{"formula": "vacancy-compensated Mg-doped Pca2₁ Hf0.5Zr0.5O2, Mg on 3.12% of cation sites and vacancies on 1.56% of O sites", "case": "(001) film at -1% biaxial strain, one quasi-random Zr16Hf15MgO63 cell, uniform polarization reversal with oxygen crossing the cation planes, through Pbcm", "xc": "r²SCAN+rVV10", "remark": "not checked against measurements", "switching barrier Eb [meV per formula unit]": 142.4, "ΔE(reversed − initial), same dopant site occupancy [meV per formula unit]": 0.7, "½ΔP on switching, c-axis component [μC/cm2]": 65.6}
{"formula": "gas-phase reaction SH2 → SH + H", "xc": "a collision-limit estimate on ωB97M-V//PBE0-D3(BJ)", "remark": "not checked against measurements", "upper-bound log10 k(p→∞) at 200 °C, with k in s⁻¹": -26.0, "upper-bound log10 k(p→∞) at 300 °C, with k in s⁻¹": -18.6, "upper-bound log10 k(p→∞) at 400 °C, with k in s⁻¹": -13.4}